{"compound": "Ba4ScNb3O12", "space_group": "Im-3m", "method": "r²SCAN", "minimum Nb–O interatomic distance [Å]": 2.00, "minimum Sc–O interatomic distance [Å]": 2.11, "minimum Ba–O interatomic distance [Å]": 2.91}
{"compound": "Pr2OCl3", "space_group": "C2/m", "method": "r²SCAN+rVV10", "minimum Pr–O interatomic distance [Å]": 2.34, "minimum Pr–Cl interatomic distance [Å]": 2.82}